Computed values

- CaRb2S3SeZn2 (#8): DFT (PBEsol) polycrystalline shear modulus in the Voigt-Reuss-Hill approximation 18.80 GPa, Young's modulus E in the Hill approximation 47.06 GPa, highest zone-center phonon frequency of the computed cell 321.5 cm^-1, alloy formation enthalpy from the C2/m parent compounds Rb2CaZn2Se4 and Rb2CaZn2S4 -0.960 meV per atom, νH 0.251, vL (polycrystal) 3.851 km/s
- Au8Pd2Y (#12): PET-OMAD-S (machine-learned potential) polycrystalline shear modulus in the Voigt-Reuss-Hill approximation 35.80 GPa, Young's modulus E in the Hill approximation 99.70 GPa, νH 0.393, vL (polycrystal) 3.498 km/s, transverse sound velocity vt of the polycrystalline aggregate 1.471 km/s, θD^el 192.1 K
- HfN2Ti (#141), neutral N-site vacancy (V_N), 32-atom supercell: DFT (r2SCAN) D(E) averaged from about 0.4 eV below to about 0.4 eV above EF 0.389 states/eV per atom
- (11-20)-oriented Al4AsSb3 surface (#156), 10.6 Å thick: DFT (PBEsol) ionization energy 5.0 eV
- As4AuCu3La2 (#21), Zn at the Cu position (Zn_Cu) (4-fold site), 1 out of 9: DFT (PBEsol) D(E) averaged from about 0.4 eV below to about 0.4 eV above EF 0.284 states/eV per atom
- BaF6Mo (#166): DFT (PBEsol) V/N 15 A^3/atom
- Ag2TlInS4 (I-4): WC ΔHf -0.3 eV per atom
- HfN2Zn (#122): DFT (PBEsol) elastic modulus C33 220.6 GPa, elastic modulus C44 69.50 GPa, νH 0.357, vL (polycrystal) 5.069 km/s, transverse sound velocity vt of the polycrystalline aggregate 2.390 km/s, θD^el 338.3 K
- Pt5S4Se3Te3 (#1), Cl at the S position (Cl_S) (site 4 of 4), 1 out of 8: r2SCAN+D3(BJ) D(E) averaged from about 0.4 eV below to about 0.4 eV above EF 0.270 states/eV per atom
- Ca2AlSi (Amm2), (010) surface, 19.9 Å film: DFT (PBEsol) workfunction 3.4 eV
- rock-salt cobaltous oxide (#225): DFT (PBEsol) a-axis lattice constant 4.159 Å, volumetric mass density 6.917 g/cm3, mean distance to the closest neighbouring atom 2.080 Å, mean Co–neighbor distance (6 nearest neighbors) 2.080 Å; vs experimental value: a = 4.267 Å (NaCl type, defective or distorted structure), density 6.5 g/cm³ (298 K)
- BaFeO5Sr2, (010) slab, ≈12-Å-thick layer, indices in the ordered crystal's lattice basis: hybrid DFT (HSE06) (remark: doubtful) workfunction 4.5 eV